DFT results

When zinc-blende GaAs in F-43m (-1.5% uniaxial strain along [111]) is calculated with HSE06@PBE, the calculated lowest direct band-gap energy E_dir is 0.812 eV. Experiment gives unstrained GaAs (cubic, F-43m) a band gap of 1.42 eV (direct).